First-principles data

[PBEsol] Pt hopping along the Rh/TiN coincidence interface (Rh(111) ∥ TiN(111), Ti-terminated), commensurate 16:13 interface supercell, rotated 13.9°, TiN strained -0.4%/-0.4% (remark: the same calculation in r2SCAN missed its lab check; an idealized interface; metastable, as the host can rebuild around the defect): relative energy of the substitutional Pt–vacancy pair on Rh sites, referenced to the most stable Pt state there = 1.47 eV